Computed values

Calculations on an O atom (bonded to 2 Ga and 1 Zn; 3.09 Å from the defect) at an O vacancy holding one H (charge +1; as H on metal; the missing O was bonded to 1 In, 1 Ga and 1 Zn; nearest metals Ga at 1.8 Å, Zn at 1.9 Å, In at 2.2 Å, Zn at 3.2 Å and Ga at 3.2 Å) in amorphous InGaZnO4 (cooled at 270 K/ps) with LAK on r2SCAN geometries (remark: such values missed their lab check; a learned potential made the glass) yield an electric quadrupole coupling constant C_Q of the O-17 nucleus of 3.63 MHz.